| crystal | space group | system | theory | computed band gap [eV] | experiment |
|---|---|---|---|---|---|
| ScAuC | P6$_{3}$mc | - | HSE06 | 0.52 | - |
| zinc-blende SiGe | - | (001)-plane biaxial strain: +1% | HSE06 | 0.95 | Si0.5Ge0.5 (alloy, amorphous): optical gap = 1.45 eV (film, hydrogenated a-Si,Ge:H, about 50 at.% Ge, glow discharge, Tauc plot) |
| lithium azide | R$\bar{3}$m | - | r2SCAN | 4.02 | - |
| lithium nitrate | R$\bar{3}$c | (0001)-plane biaxial strain: +0.8% | HSE06@PBE | 5.24 | - |